Simulation summary

With CHGNet 0.3.0 (machine-learned potential), we obtain for GaAlAsSb (P3m1, No. 156) (at 1 GPa) a volume of 25.9 Å³/atom.
Calculations on Mn2Cu3 (I4/mmm) (+0.5% uniaxial strain along [100]) with MACE-MPA-0 (machine-learned potential) yield a volume of 13.1 Å³/atom.